Calculated properties

(11-20) Co2NiSi4Ti2 surface in P-3m1, #164, 7.6 Å film by r²SCAN => D(E) averaged from about 0.2 eV below to about 0.2 eV above E_F 0.608 states/eV per atom
Nb2Sn2S7Se in P3m1 by r²SCAN => D(E) averaged from about 0.4 eV below to about 0.4 eV above E_F 0.327 states/eV per atom
Mg3CdZn3O7 in Cm, neutral O interstitial, 28-atom cell, from the pure elements by r²SCAN => ΔE_f 1.37 eV
Ge2TiZr2 in P4/mbm, #127 by r²SCAN => volume 18.5 A^3/atom